Simulation summary

AcCa₂I₄P in P2₁/m by r2SCAN -> density 4.41 g/cm^3, cohesive energy E_c 3.82 eV/atom
OZr₃ in P6₃22 by r2SCAN -> density 6.70 g/cm^3, signed distance to the hull of all other phases (positive above) 7 meV atom⁻¹, cohesive energy E_c 6.49 eV/atom, DOS at E_F 0.69 per eV per atom
BIn₂Mn₆ in P-3m1 by r2SCAN -> density 7.01 g/cm^3, signed distance to the hull of all other phases (positive above) 57 meV atom⁻¹, cohesive energy E_c 3.44 eV/atom, DOS at E_F 0.41 per eV per atom
CuP15 in P-1, no spin by r2SCAN -> density 2.49 g/cm^3, cohesive energy E_c 3.47 eV/atom
LiCaAs in P63/mmc by r2SCAN+rVV10 -> density 3.30 g/cm^3, cohesive energy E_c 3.51 eV/atom
RuPdCu in R-3m by r2SCAN -> density 11.14 g/cm^3, signed distance to the hull of all other phases (positive above) 114 meV atom⁻¹, cohesive energy E_c 4.73 eV/atom, DOS at E_F 0.62 per eV per atom
SrRuO₃ (SRO) in C2/m by r2SCAN -> density 6.11 g/cm^3, signed distance to the hull of all other phases (positive above) 37 meV atom⁻¹, cohesive energy E_c 5.34 eV/atom, DOS at E_F 0.22 per eV per atom [measured: SrRuO3 (orthorhombic, Pnma): density 6.484 g/cm³]
AlAs₂Ca₃NaSe₂ in P2/m by r2SCAN+rVV10 -> density 3.63 g/cm^3, signed distance to the hull of all other phases (positive above) 39 meV atom⁻¹, cohesive energy E_c 4.09 eV/atom
HfGeO4 in I41/a by r2SCAN -> density 8.45 g/cm^3, signed distance to the hull of all other phases (positive above) -14 meV atom⁻¹, cohesive energy E_c 6.42 eV/atom
Pd (palladium) by r2SCAN -> density 11.80 g/cm^3, cohesive energy E_c 4.10 eV/atom, DOS at E_F 1.379 per eV per atom [measured: density 12 g/cm³ (at STP), cohesive energy 3.89 eV per atom (tabulated as surface binding energy, taken equal to cohesive energy)]
N₂NiW in P6₃/mmc by r2SCAN -> density 11.78 g/cm^3, signed distance to the hull of all other phases (positive above) 27 meV atom⁻¹, cohesive energy E_c 5.87 eV/atom, DOS at E_F 0.11 per eV per atom
Cu₃NiTi₃W₂ in I4mm by r2SCAN -> density 10.08 g/cm^3, signed distance to the hull of all other phases (positive above) 3 meV atom⁻¹, cohesive energy E_c 5.32 eV/atom, DOS at E_F 0.49 per eV per atom